Calculated properties

a-SiO2/largely crystalline HfO2 with a layer of PoO_x at an areal cation density of 3.6×10¹⁴/cm²
functional: DFT (r2SCAN)
remark: a learned potential made the glass; this method failed its lab check
added thickness: 1.597 Å
energy per cation from its crystalline oxide: -0.009 eV